First-principles data

[PET-OMat-S (machine-learned potential)] Fe2Pt2Ni in I4mm, No. 107: B0 = 192 GPa
[DFT (r2SCAN)] Pb2TiHfO6 in P4/mmm, at 8 GPa: hole eff. mass (directional harmonic avg.) = 0.443 m_0
[PET-OMat-S (machine-learned potential)] zincblende Si0.5Ge0.5 in F-43m, No. 216: B0 = 72 GPa
[optB88-vdW] CuCd in Pm-3m, No. 221, (001) in-plane biaxial strain of +1.5%: frequency of the lowest Γ-point optical mode (negative values denote imaginary frequencies) = 143.5 cm^-1
[optB86b-vdW] NbGa2 in P6/mmm, No. 191: atomic volume = 15.9 Å³ per atom
[GFN1-xTB (tight binding)] SnSi4Ge5 in I-4, -1% uniaxial strain along [100]: calculated VBM–CBM gap = 0.39 eV
[SCAN] MgZnAl4S8 in F-43m: calculated minimum vertical band gap = 2.974 eV
[PBE+D3(BJ)] GeSbSe in Pnna, No. 52, (001) in-plane biaxial strain of -0.75%: longest Se–X distance (X = first-shell neighbor) = 2.404 angstrom, out-of-plane strain normal to (001) = 0.862 %
[rev-vdW-DF2] WGeSiO6 in P2, No. 3, under 9 GPa: longest W–X distance (X = first-shell neighbor) = 1.829 angstrom, ΔV/V = -20.02 %
[PET-OMat-S+D3(BJ) (machine-learned potential)] ordered Hf0.5Zr0.5SSe in Pm, No. 6, under uniaxial strain of +2.4% in the [010] direction, other dimensions fixed: total energy per atom referenced to zero strain = 5.062 meV atom⁻¹, uniaxial stress (+ tensile, − compressive) = 2.838 GPa
[revPBE] Sn3Ge4C in P3m1, No. 156, (10-10) in-plane biaxial strain of -0.75% (remark: doubtful): density of states within about 0.2 eV of the Fermi energy = 0.116 states/eV per atom
[DFT (LDA)] Ta4Ge3C in P-43m, No. 215: formation enthalpy = 0.73 eV atom⁻¹
[DFT-PBEsol] ScBi2AlO6 in P-6m2, No. 187: me* = 0.29 m_0
[DFT-PBEsol] Cs2LiSbI6 in Fm-3m, No. 225, (001) in-plane biaxial strain of -1.5%: calculated VBM–CBM gap = 1.61 eV
[DFT-PBEsol] MgZn5S6 in P3m1, No. 156: formation enthalpy = -0.91 eV atom⁻¹
[DFT-PBEsol] KYCoO3 in Imm2, No. 44: atomic volume = 12.7 Å³ per atom